First-principles data

A Cl atom (no bond to the surface; accepting 2 H bonds from O) of reacted Si(nPr)Cl3 (split into C3H7Cl2Si (on O) and Cl (with no bond to the surface)) on amorphous Al2O3 surface with OH at an areal density of 7.2 nm⁻² (surface coverage 0.90 nm⁻²) was studied in r2SCAN ΔSCF on r2SCAN+rVV10 geometries (remark: its lab check passed, but had no case like this; one small patch, and a learned potential made the glass; the surface is metastable, as it has a lower form; other products may be lower), where its Cl 2p3/2 BE (vs. E_vac of the adsorbate-free surface, one-point calibration to experiment) equals 202.93 eV.

Within PBEsol ΔSCF on r2SCAN+rVV10 geometries, a Cl atom (in AlCl2; bonded to Al) of reacted AlCl3 (split into AlCl2 (on O) and Cl (on Si)) on dried a-SiO2 with strained, exposed Si atoms and 1.4 free OH groups per nm² (surface coverage 0.69 nm⁻²) (remark: its lab check passed, but had no case like this; one small patch, and a learned potential made the glass; the surface is metastable, as it has a lower form; other products may be lower) is found to have a Cl 2p3/2 BE (vs. E_vac of the adsorbate-free surface, one-point calibration to experiment) of 204.64 eV.

A Cl atom (bonded to Ti, and to Ru of the surface; one of 2 alike) of intact adsorbed TiCl4 on Ru(0001) with one hcp-bound O atom per four top-layer Ru atoms (2×2 periodicity) (surface coverage 0.99 nm⁻²) was studied in RPBE ΔSCF on r2SCAN+rVV10 geometries (remark: its lab check passed, but had no case like this; partly dissociated, with a bond stretched by over 18%; at best metastable, as a reacted form is lower; a bond of the surface opens), where its Cl 2p3/2 binding energy (referenced to the Fermi level, calibrated to one measured line) equals 198.27 eV.